First-principles data

transition-state theory on rev-vdW-DF2//r²SCAN+rVV10 predicts that MoO2Cl2 adsorbed on a full inhibitor layer of bis(dimethylamino)dimethylsilane (bound by SiMe2(NMe2)2 + H* → SiC4H12N* + C2H7N; 1.7 per nm²), less one molecule per cell, on amorphous HfO2 surface with an OH density of 6.7 nm⁻² (supercell area of 1.19 nm²) (remark: not checked against measurements; one patch of a glass that a learned potential made; with estimated vibrations) has a Arrhenius activation energy of molecular desorption (400 °C) of 1.19 eV, a log10 of the rate constant of molecular desorption in s⁻¹ (250 °C) of 6.4, a log10 of the rate constant of molecular desorption in s⁻¹ (400 °C) of 9.0 and a log10 of the rate constant of molecular desorption in s⁻¹ (550 °C) of 10.6. transition-state theory on ωB97M-V//r²SCAN+rVV10 gives H2 adsorbed on a full inhibitor layer of butyltrihydroxysilane (bound by Si(nBu)(OH)3 + H* → SiC4H11O2* + H2O; 2.8 per nm²) on amorphous SiO2 with 4.1 OH per nm² (1.45 nm² cell) (remark: r2SCAN+rVV10 missed its lab check on layers' densities and losses; one patch of a glass that a learned potential made; the slab has a lower form) a Arrhenius activation energy of molecular desorption (250 °C) of 0.00 eV, a log10 of the rate constant of molecular desorption in s⁻¹ (150 °C) of 12.5, a log10 of the rate constant of molecular desorption in s⁻¹ (250 °C) of 12.5, a log10 of the rate constant of molecular desorption in s⁻¹ (350 °C) of 12.5 and a log10 of the rate constant of molecular desorption in s⁻¹ (450 °C) of 12.5. transition-state theory on r²SCAN+rVV10 predicts that H2O adsorbed on a full inhibitor layer of octylphosphonic acid (bound by OctPO3H2 → PC8H18O3* + ½ H2; 5.7 per nm²) on bare Ru(0001) surface (supercell area of 1.57 nm²) (remark: this method missed its lab check on layers' densities and losses; includes a rearrangement of the surface) has a Arrhenius activation energy of molecular desorption (250 °C) of 0.77 eV, a log10 of the prefactor of molecular desorption in s⁻¹ (250 °C) of 17.0, a log10 of the rate constant of molecular desorption in s⁻¹ (150 °C) of 7.8, a log10 of the rate constant of molecular desorption in s⁻¹ (250 °C) of 9.5, a log10 of the rate constant of molecular desorption in s⁻¹ (350 °C) of 10.7 and a log10 of the rate constant of molecular desorption in s⁻¹ (450 °C) of 11.6. transition-state theory on r²SCAN+rVV10 predicts that tetrakis(dimethylamido)molybdenum adsorbed on a full inhibitor layer of aniline (bound by aniline → C6H6N* + ½ H2; 2.7 per nm²) on bare W(110) surface (supercell area of 1.48 nm²) (remark: not checked against measurements; with estimated vibrations) has a Arrhenius activation energy of molecular desorption (250 °C) of 0.70 eV, a log10 of the prefactor of molecular desorption in s⁻¹ (250 °C) of 18.6, a log10 of the rate constant of molecular desorption in s⁻¹ (150 °C) of 10.3, a log10 of the rate constant of molecular desorption in s⁻¹ (250 °C) of 11.9 and a log10 of the rate constant of molecular desorption in s⁻¹ (350 °C) of 13.0.